First-principles data

clean Si(001)-2×1, reaction GeH4(g) → GeH3* + H* (dissociative adsorption) at the two atoms of one dimer (bare Si and bare Si), 2.36 nm² cell | HSE06-D3(BJ)//r2SCAN+rVV10 (remark: not checked against measurements) | precursor-state adsorption energy before reaction (negative = bound): -0.54 eV | reaction energy from separated reactants to product: -2.41 eV
(101)-oriented α-cristobalite SiO$_{2}$ with 4.9 single surface silanol groups per square nanometer, etch step (*O)TiF3 + HF(g) → *OH + TiF4(g) (HF breaking the last Ti-O back bond; once the site has reacted with 2 HF; Ti in place of the reacting Si atom; the site also has a dative bond to *OH), 1.63 nm² slab model | RPBE//r2SCAN+rVV10 (remark: not checked against measurements) | adsorption energy of the pre-reaction complex (negative if exothermic): -0.30 eV | overall reaction energy (isolated reactants to isolated products): -0.47 eV | energy of reaction for the most favourable site examined, with reactants and products at infinite separation: -0.59 eV | reaction energy ΔE$_{r}$ (free reactants to adsorbed products, desorption excluded): -0.12 eV
clean InAs(001) with the β2(2×4) reconstruction, reaction AsH3(g) → AsH2* + H* (dissociative adsorption) at the two atoms of one dimer (bare As and bare As), outermost-layer dimer, 2.96 nm² slab cell | HSE06-D3(BJ)//r2SCAN+rVV10 (remark: not checked against measurements) | precursor-state adsorption energy before reaction (negative = bound): -0.71 eV | reaction energy from separated reactants to product: -0.09 eV
β-Si$_{3}$N$_{4}$(0001) with 6.0 × 10¹⁴ NH$_{2}$/cm² and 6.0 × 10¹⁴ NH/cm², etch step (*N)2(*NH)SiF + PF5(g) → (*N)2SiF2···*NH(PF4) (PF5 adding across the Si-N back bond (to *NH)), 1.50 nm² slab model | r2SCAN+rVV10 (remark: not checked against measurements) | adsorption energy of the pre-reaction complex (negative if exothermic): -0.52 eV